First-principles data

DD-PBE0 on HSE06 geometries run on monoclinic HfO2 in P2_1/c, no. 14, complex of W replacing Hf and an O vacancy defect (W_Hf–Vac_O), charge +2, spin 1, on the O site with 3 Hf at a mean 2.08 Å, about C1 symmetry, nucleus: Hf with 7 O at 2.04 to 2.23 Å, 3.37 Å from the atom with the most spin (remark: hardly checked against measurements for such a metal; the isotropic part lacks core polarization) finished: ¹⁷⁷Hf isotropic hyperfine parameter a_iso = 13.8 MHz, axial part (A∥ − A_iso)/2 of the ¹⁷⁷Hf hyperfine tensor = 0.47 MHz